the Te_S–V_S complex with the vacancy across the layer in free-standing monolayer 2H-WS2 was studied in rev-vdW-DF2 (remark: such values missed their lab check), where its acceptor ionization energy (0/1-) equals 1.77 eV, its E_CBM - E(0/1-) equals 0.10 eV and its vacuum-referenced (0/-1) charge transition level equals -4.16 eV.

A complex of a Ga vacancy and a substitutional Zn impurity at the Ga site (V_Ga–Zn_Ga) in gallium nitride (overall spin moment 2 μB when the defect charge is -2, 1 μB when it is -3, metastable arrangement when it is -3) was studied in HISS (remark: the pair isn't bound at some charges; this method missed its lab check), where its E(2-/3-) - E_VBM equals 2.67 eV and its E_CBM - E(2-/3-) equals 1.39 eV.

Within HISS, Ge on Si's site next to S on C's site in 4H-SiC in P63mc (on the hexagonal site of C and the hexagonal site of Si, net spin 0 μB at charge +2 and 1 μB at charge +1) (remark: the pair isn't bound at some charges; this method missed its lab check) is found to have an E(2+/1+) - E_VBM of 3.00 eV and an E_CBM - E(2+/1+) of 0.68 eV.

Within r2SCAN+rVV10 with HSE06 band edges, a substitutional W impurity at the Cd site (W_Cd) in cubic Mg3CdTe4 (magnesium cadmium telluride) in P-43m (ordered alloy) (remark: spin-orbit coupling matters here, and is left out; less sure for a partly filled d or f shell; the host's gap may be too narrow) is found to have an E(2+/1+) - E_VBM of 0.99 eV, an E_CBM - E(2+/1+) of 1.76 eV, an E(1+/1-) - E_VBM of 2.05 eV and an E_CBM - E(1+/1-) of 0.71 eV.

Within HSE06, a complex of a Ga vacancy and a substitutional Sn impurity at the Ga site (V_Ga–Sn_Ga) in monoclinic IGZO in P2/m (ordered cations, spin moment of 1 μB in the -1 charge state and 0 μB in the -2 charge state) (remark: one charge is never the lowest (negative U)) is found to have an E(1-/2-) - E_VBM of 1.30 eV and an E_CBM - E(1-/2-) of 1.72 eV.

Within DD-r2SCAN, an interstitial Ni atom (Ni_i) in monoclinic hafnium oxide (M_tot = 0 μ_B at q = +2, M_tot = 1 μ_B at q = +1) is found to have an E(2+/1+) - E_VBM of 3.09 eV and an E_CBM - E(2+/1+) of 3.49 eV.

Ir on Si's site in HfSiO4 in I41/amd was studied in HSE06 (remark: spin-orbit coupling matters here, and is left out; less sure for a partly filled d or f shell; the host's gap may be too narrow), where its E(1-/2-) - E_VBM equals 5.06 eV, its E_CBM - E(1-/2-) equals 2.18 eV, its E(2-/4-) - E_VBM equals 5.41 eV and its E_CBM - E(2-/4-) equals 1.83 eV.

Ga on Zn's site next to a vacancy of Zn in wurtzite ZnO in P63mc (net spin 1 μB at charge 0 and 0 μB at charge -1) was studied in HISS (remark: this method missed its lab check), where its acceptor ionization energy (0/1-) equals 1.33 eV and its E_CBM - E(0/1-) equals 2.13 eV.